r²SCAN+rVV10 run on clean m-HfO2(-111), Si atom (in C4H13N2Si; bonded to H and 2 N, and to O of the surface) of the adsorbed product of the step SiH(NMe2)3 → SiH(NMe2)2* + NMe2*, 0.76 nm⁻² coverage (remark: the product may have lower forms) finished: Si-H bond distance = 1.49 Å, smallest bond length d(Si–N) = 1.79 Å, length of the longest silicon–nitrogen bond = 1.80 Å, interatomic distance of the Si-O bond (adsorbate to substrate) = 1.61 Å, z coordinate relative to the highest non-hydrogen atom of the slab without adsorbate = 1.4 Å
r²SCAN+rVV10 run on bare Pd(111), Si atom (in SiH; bonded to H, and to 3 Pd of the surface; one of 2 alike) of reacted Si2H6 (split into 2 × SiH (on Pd) and 4 × H (on Pd)), coverage 0.95 per nm² (remark: other products may be lower) finished: Si-H bond distance = 1.49 Å, closest Si–Pd contact distance to the surface = 2.22 Å, Si-Pd bond length to surface (max) = 2.28 Å, z coordinate relative to the highest non-hydrogen atom of the slab without adsorbate = 1.7 Å
r²SCAN+rVV10 run on bare (0001) face of beta-Si3N4, Si atom (bonded to H and 3 Cl, and to N of the surface) of intact adsorbed SiHCl3, 0.67 nm⁻² coverage (remark: the surface is metastable, as it has a lower form; at best metastable, as a reacted form is lower) finished: Si-H bond distance = 1.47 Å, smallest bond length d(Si–Cl) = 2.22 Å, length of the longest silicon–chlorine bond = 2.34 Å, interatomic distance of the Si-N bond (adsorbate to substrate) = 1.70 Å, z coordinate relative to the highest non-hydrogen atom of the slab without adsorbate = 1.4 Å
r²SCAN+rVV10 run on bare Cu(111), Si atom (bonded to 2 H and 2 N, and to 2 Cu of the surface) of intact adsorbed SiH2(NEt2)2, coverage 0.67 per nm² finished: Si-H bond distance = 1.63 Å, smallest bond length d(Si–N) = 1.71 Å, length of the longest silicon–nitrogen bond = 1.79 Å, closest Si–Cu contact distance to the surface = 2.34 Å, Si-Cu bond length to surface (max) = 2.36 Å, z coordinate relative to the highest non-hydrogen atom of the slab without adsorbate = 2.0 Å